DFT results

formula & space group & system & functional & remark & log10 of the vacancy concentration per host atom required to trap 50% of the F at 100 °C & log10 of the vacancy concentration per host atom required to trap 50% of the F at 400 °C & log10 of the vacancy concentration per host atom required to trap 50% of the F at 800 °C \\
\hline
Mo & Im$\bar{3}$m & bound vacancy–fluorine pair & r2SCAN+rVV10 on rescaled r2SCAN geometries & not checked against measurements & -49.1 & -27.6 & -17.7 \\
TaC & Fm-3m & F trapped at a vacancy of Ta & r2SCAN+rVV10 on rescaled r2SCAN geometries & not checked against measurements & -40.4 & -22.7 & -14.5 \\
RuAl & Pm-3m & F trapped at a vacancy of Al & r²SCAN & not checked against measurements; the lone vacancy reconstructs, with one Ru atom moved from its own site to a site of Al & -42.2 & -23.5 & -14.9 \\
WN & Pm$\bar{3}$m & bound F–vacancy pair, with the vacancy on the W site, & PBEsol on rescaled r2SCAN geometries & not checked against measurements; the lowest interstitial has a host atom off its site, which may take a high barrier to reach; in the undisturbed crystal it would dissolve less, bind to vacancies much more strongly and perhaps move faster & -47.6 & -26.7 & -17.0 \\
Ni & Fm$\bar{3}$m & bound vacancy–fluorine pair, ferromagnetic state & r2SCAN on rescaled RPBE geometries & not checked against measurements; this functional tends to overestimate metals' moments & -34.5 & -20.0 & -13.3 \\
Al & Fm-3m & F trapped at a vacancy & RPBE on rescaled r2SCAN geometries & not checked against measurements & -13.4 & -7.6 & -4.9 \\
TiSi2 & Fddd & F trapped at a vacancy of Ti & r2SCAN+rVV10 on rescaled r2SCAN geometries & not checked against measurements & -25.3 & -14.2 & -9.1 \\
TaN & P$\bar{6}$m2 & bound F–vacancy pair, with the vacancy on the N site, & r2SCAN+rVV10 on rescaled r2SCAN geometries & not checked against measurements & -46.7 & -26.3 & -16.9 \\
Ti$_{2}$N & P4$_{2}$/mnm & bound F–vacancy pair, with the vacancy on the N site, & r²SCAN & not checked against measurements & -9.7 & -5.3 & -3.2 \\
IrO$_{2}$ & P4$_{2}$/mnm & bound F–vacancy pair, with the vacancy on the O site, & r2SCAN+rVV10 on rescaled r2SCAN geometries & not checked against measurements & -71.6 & -39.7 & -24.9 \\
W & Im$\bar{3}$m & bound vacancy–fluorine pair & r2SCAN+rVV10 on rescaled r2SCAN geometries & not checked against measurements & -59.5 & -33.5 & -21.5 \\
Pd$_{2}$Si & P$\bar{6}$2m & bound F–vacancy pair, with the vacancy on the Pd site,, minimum-energy site among the crystallographically distinct Pd positions & RPBE on rescaled r2SCAN geometries & not checked against measurements & -12.8 & -7.5 & -5.1 \\
TiAlN$_{2}$ & I4$_{1}$/amd & bound F–vacancy pair, with the vacancy on the Al site, & r2SCAN+rVV10 on rescaled r2SCAN geometries & not checked against measurements; the lone vacancy reconstructs, with one Ti atom moved from its own site to a site of Al & -19.4 & -10.8 & -6.8 \\